DFT results

Compound & Space group & System & Functional & Remark & Result \\
\hline
KNa$_2$BN$_2$(100) slab & I4/mmm, #139 & top layer KNa$_2$BN$_2$, then KNa$_2$BN$_2$, from the bulk band edges & HSE06 & - & ionization energy 2.8 eV \\
NdBi2O4Br & P4/mmm & Bi vacancy & r2SCAN with HSE06 band edges & 4f levels left out & transition level above valence band (+1/0) 0.94 eV; transition level below conduction band (+1/0) 1.20 eV \\
Ca2BiVO6 & Cmc21 & N on O's site, site 4a at 0 0.05 0.32, in the growth that favours it most & r2SCAN with HSE06 band edges & - & formation energy with Fermi level in mid gap 2.50 eV \\
Sc3IrGa3Si2 & P-62m & (10-10) surface, ending in Sc over Si & r2SCAN & - & outer atoms move out from slab middle (Sc) -0.16 Å \\
C14H16MnN2O6 & P21/c & - & HSE06 & - & theoretical layer band gap 3.28 eV \\
Zn$_{0.622}$Sn$_{0.378}$S & F$\bar{4}$3m, #216 & random substitutional alloy & HSE06 & The cell didn't keep the structure that is given, since its atoms moved up to 2.1 Å from their sites, the atoms of one kind of site moved 0.29 Å together and it was strained by 4%, so its values are those of a distorted form & theoretical band gap 1.9 eV \\
C₄H₆CdClN₃O₃S(102̄) surface & P1̄, triclinic & top layer H (out of O₂H), then 2 O (out of O₂H) and C, from the bulk band edges & HSE06 & - & electron affinity 1.9 eV \\
W$_{0.881}$Mo$_{0.119}$S$_2$ & P6$_3$/mmc, #194 & random substitutional alloy & HSE06 & - & gaps to the conduction edge at other points (K) 1.64 eV \\
zinc blende SiGe & - & Sb–vacancy defect pair ($\mathrm{Sb_{Si}}$–$\mathrm{V_{Si}}$), modeled as an ordered alloy & r2SCAN & Sb_Si–v_Si(+1) can rearrange into a lower defect; Sb_Si–v_Si can rearrange into a lower defect & binding energy (positive if they attract) (Sb_Si(+1) + v_Si(0) → Sb_Si–v_Si(+1)) 0.39 eV \\
2H-zinc sulfide & - & substitutional Fe on the Zn site ($\mathrm{Fe_{Zn}}$) & HSE06 & - & zero phonon line (electron capture at charge +1) 2.86 eV; relaxation energy (electron capture at charge +1) 0.34 eV; mean phonon energy (electron capture at charge +1) 37 meV; lower bound on the Huang Rhys factor (electron capture at charge +1) 9.2; classical barrier to nonradiative capture (electron capture at charge +1) 4.67 eV; emission peak if radiative (electron capture at charge +1) 2.52 eV \\
rhombohedral double perovskite Ba$_2$BiSbO$_6$ & - & O vacancy ($\mathrm{V_{O}}$) & r2SCAN with HSE06 band edges & - & zero phonon line (electron capture at charge +1) 1.58 eV; relaxation energy (electron capture at charge +1) 0.88 eV; mean phonon energy (electron capture at charge +1) 49 meV; lower bound on the Huang Rhys factor (electron capture at charge +1) 17.9; classical barrier to nonradiative capture (electron capture at charge +1) 0.14 eV; emission peak if radiative (electron capture at charge +1) 0.69 eV \\
CsCuS$_4$ (cesium copper sulfide) & P2$_1$2$_1$2$_1$, #19 & Cu vacancy ($\mathrm{V_{Cu}}$) & r2SCAN+rVV10 with HSE06 band edges & From another starting structure this defect rearranged the whole cell, so a lower form exists, its energies are upper limits, and its levels may be wrong & transition level above valence band (+1/0) 0.49 eV; transition level below conduction band (+1/0) 2.35 eV; transition level above valence band (0/-1) 0.92 eV; transition level below conduction band (0/-1) 1.93 eV \\
SrGa$_2$O$_4$ (strontium gallate) & P2$_1$/c, #14 & neutral O vacancy ($\mathrm{V_{O}}$), Wyckoff 4e, x = 0.45, y = 0.14, z = 0.47, oxygen-rich growth conditions & r2SCAN & - & unrelaxed formation energy 4.81 eV; change of net moment 0.0 μB \\
Ca$_2$CuZn$_2$P$_3$ (calcium copper zinc phosphide) & P6$_3$/mmc, #194 & Zn-on-Cu antisite defect ($\mathrm{Zn_{Cu}}$) & r2SCAN with HSE06 band edges & - & unpaired electrons (charge +1) 0.00; unpaired electrons (charge 0) 1 \\
GeVO2 & C2/m & - & r2SCAN+U & - & formation energy -1.8 eV per atom \\
Heusler Co$_2$MnSi & Fm$\bar{3}$m, #225 & dilute substitutional B on the Si site ($\mathrm{B_{Si}}$) & r2SCAN & - & heat of solution at saturation 1.74 eV; change of volume -5.7 Å³ per solute atom \\
C$_6$H$_{12}$N$_2$NiO$_6$(101) slab & P2$_1$, #4 & top layer H (out of CH), then OH$_3$ (out of CONH$_3$), H, a half-occupied layer of H, H, CN (out of CONH$_3$), CN, CH, 2 H, C (out of CH) and Ni & r2SCAN+U+rVV10 & - & surface energy 0.3 J/m² \\
WMoS$_4$ (tungsten molybdenum sulfide) & Amm2, #38 & substitutional Ni on the W site ($\mathrm{Ni_{W}}$) & r2SCAN+rVV10 with HSE06 band edges & - & transition level above valence band (+1/0) 0.10 eV; transition level below conduction band (+1/0) 1.43 eV; transition level above valence band (0/-1) 0.57 eV; transition level below conduction band (0/-1) 0.96 eV; transition level above valence band (-1/-2) 1.11 eV; transition level below conduction band (-1/-2) 0.42 eV \\
Ga$_{0.489}$Al$_{0.511}$Sb & F$\bar{4}$3m, #216 & random substitutional alloy & r2SCAN+rVV10 & - & mean nearest neighbour distances (Ga–Sb) 2.65 Å; mean nearest neighbour distances (Al–Sb) 2.66 Å \\
Al₃B₄O₁₂Pr(111̄) surface & C2/c & O termination above 2 O & r2SCAN & 4f levels left out & theoretical gap at face 5.08 eV \\
NiAs-type scandium monotelluride & - & diffusion of interstitial Sc, path: the easiest that leads in all three directions & r2SCAN+rVV10 on a learned potential's paths & - & migration barrier in all three directions 1.24 eV \\
zinc blende indium phosphide & - & O–vacancy defect pair ($\mathrm{O_{P}}$–$\mathrm{V_{P}}$) & HSE06 & the host may rearrange around O_P–v_P(+2); the host may rearrange around O_P–v_P(0) & transition level above valence band (+2/0) 0.73 eV; transition level below conduction band (+2/0) 0.62 eV \\
Pb$_5$O$_4$(SO$_4$) (tetrabasic lead sulfate) & P2$_1$/c, #14 & O vacancy ($\mathrm{V_{O}}$), 4e site at (0.14, 0.67, 0.21), most favorable growth conditions for the defect & r2SCAN with HSE06 band edges & further charges may be stable & formation energy with Fermi level in mid gap 0.74 eV \\
HgZn$_3$S$_4$ (mercury zinc sulfide) & Pmn2$_1$, #31 & (110) facet, top layer HgS, then ZnS, from the bulk band edges & HSE06 & - & electron affinity 4.0 eV \\